Calculated properties

## zinc-blende InSb (F-43m, No. 216), Ni interstitial
DD-RSH-CAM results
remark: a lower state may be missing; a charge may not be stable; a further charge may be stable; this method missed its lab check
highest stable charge: 2 e

## reaction Hf(MeCp)2(NH2)* → Hf(MeCp)(NH2)* + (MeCp)* on Hf/N-terminated HfN(100)
harmonic transition-state theory on rev-vdW-DF2 results
remark: this method missed its lab check on barriers; only an estimate, as no saddle converged
log10 of the forward rate constant in s⁻¹ (200 °C): 11.6
log10 of the forward rate constant in s⁻¹ (300 °C): 12.0
log10 of the forward rate constant in s⁻¹ (400 °C): 12.2
log10 of the backward rate constant in s⁻¹ (300 °C, per site at unit coverages): 5.1

## the reaction cyclo[CH(SiI3)CHCHCHCH]* → (Cp)* + SiI3* on Mo/Si-terminated tetragonal MoSi2(110)
harmonic transition-state theory on optB88-vdW//rev-vdW-DF2 results
remark: the same calculation in rev-vdW-DF2 missed its lab check on barriers; the path may rise further; only an estimate, as no saddle converged
log10 of the forward rate constant in s⁻¹ (200 °C): 8.3
log10 of the forward rate constant in s⁻¹ (300 °C): 8.9
log10 of the forward rate constant in s⁻¹ (400 °C): 9.2
log10 of the backward rate constant in s⁻¹ (300 °C, per site at unit coverages): 3.6
log10 of the reaction probability per collision from the gas (300 °C): 0.0

## wurtzite GaN (P63mc), Ca on Ga's site next to Sc on Ga's site, charge +1, spin 1, about Cs symmetry
PBEsol on HSE06 geometries results
net spin on all the Ca atoms: 0.06 electrons
net spin on all the Ga atoms: 0.00 electrons
net spin on all the N atoms: 1.94 electrons
net spin on all the Sc atoms: 0.00 electrons